Computed values

When the reaction Si2H6* → 2 SiH3* on Si-terminated CoSi2(111) precovered with 2.7 Me-amd per nm² (1.49 nm² cell, Me-amd: N,N'-dimethylacetamidinate) is calculated with RPBE//rev-vdW-DF2 (remark: the layer has a lower arrangement that the search missed; the layer rearranges into a lower form than its reference; no saddle, and the path may rise further), the energy of the proposed path's top above the separately adsorbed products is 2.16 eV.